First-principles data

rev-vdW-DF2 gives cyclo[C(CH₂CH₃)CH₂CHCHCHCH](ads) on Mo(110) a shortest adsorbate-to-substrate H–Mo bond distance of 1.97 angstrom, a shortest adsorbate-to-substrate C–Mo bond distance of 2.22 angstrom, a longest intra-adsorbate C-C bond length of 1.53 angstrom and a length of the longest C-H bond within the adsorbed species of 1.19 angstrom.